Simulation summary

| formula | space group | case | method | result |
|---|---|---|---|---|
| triclinic Ga4Al2PAs5 | P1 | P_i⁰ center, 24-atom cell, from the pure elements | DFT (r2SCAN) | formation energy 3.30 eV |
| 4H-ZnS | P6_3mc | Hf_Zn center (site 2 of 2), 1 in 16 | DFT (PBEsol) | substitution energy 1.78 eV |
| Y2MnS4 | I41/amd | - | mBEEF | largest spin moment on one atom 4.473 μB |
| orthorhombic FeTi2O5 | Cmcm | (001) surface plane, 5.0 Å film | PBEsol+SOC | largest spin moment on one atom 3.554 μB; largest orbital moment on one atom, in size 0.092 μB |
| Sr4GeTeI2 | P2/m | As substituting for Ge, 1 in 4 | r2SCAN+rVV10 | calculated widest gap near the Fermi level 0.338 eV; calculated gap between filled and empty levels 0.000 eV |
| monoclinic Cu4TiSiSe2Te4 | Cm | - | DFT (r2SCAN) | calculated band gap 0.00 eV |
| monoclinic FePSe | P2_1/c | Si_P center, 1 in 12 | DFT (r2SCAN) | substitution energy 1.05 eV |
| TiMo3Se8 | Pmm2 | Sb substituting for Se (site 3 of 4), 1 in 16 | hybrid DFT (HSE06) | density of states within about 0.4 eV of the Fermi level 0.357 states/eV per atom |